N12 gives CaFe2BiO6 (R3) (remark: doubtful: it includes the strain energy of another functional's geometry) a formation energy of -1.51 eV atom⁻¹.
HSE predicts that PbTe2 (Pa-3) (remark: doubtful: it includes the strain energy of another functional's geometry) has a formation energy of -0.27 eV atom⁻¹.
DFT-LDA gives ZrTeHI (R3m) (remark: doubtful: it includes the strain energy of another functional's geometry) a formation energy of -1.07 eV atom⁻¹.
GGA-PBEsol predicts that CaLaZnIn (F-43m) has a formation energy of -0.40 eV atom⁻¹.
r²SCAN gives RhPt3Zn4 (P4/mmm) a formation energy of -0.59 eV atom⁻¹.
GGA-PBEsol predicts that Al4SnSiSe2 (I-4) has a formation energy of -0.22 eV atom⁻¹.
MACE-MPA-0+D3(BJ) (machine-learned potential) predicts that LiH4PCO3 (P21/c) has a formation energy of -1.42 eV atom⁻¹.
PET-OMat-S (machine-learned potential) gives Ba2Sr6Au (Fm-3m) a formation energy of -0.19 eV atom⁻¹.
GGA-PBEsol predicts that Sc3Pd2In3 (P-62m) has a formation energy of -0.73 eV atom⁻¹.
rSCAN predicts that Rb8SeSTe2 (P2/m) (remark: doubtful: it includes the strain energy of another functional's geometry) has a formation energy of -1.17 eV atom⁻¹.
r2SCAN+D4 gives Sr2CaAsPO8 (R3m) (remark: doubtful: it includes the strain energy of another functional's geometry) a formation energy of -2.89 eV atom⁻¹.
r2SCAN+SOC gives RuPt4Pd3 (I4/mmm) (remark: doubtful: it includes the strain energy of another functional's geometry) a formation energy of 0.00 eV atom⁻¹.
MACE-MPA-0 (machine-learned potential) predicts that Sr6AlGaO2 (Fm-3m) has a formation energy of -1.24 eV atom⁻¹.
GGA-PBEsol gives Mg2Sc4Sn3Si (Amm2) a formation energy of -0.59 eV atom⁻¹.
rVV10 predicts that a two-dimensional structure of Pd2SeS3 (Pc) (1L) has a formation energy of -0.25 eV atom⁻¹.
vdW-DF-cx gives Rb4ZnCdPbSn (Cm) a formation energy of -0.21 eV atom⁻¹.